When sulvanite-type Cu3TaS4 (P-43m) (temperature: 300) is calculated with HSE, the κL along c at 300 K (HSE06, phonon BTE) is 4.75 W/m-K.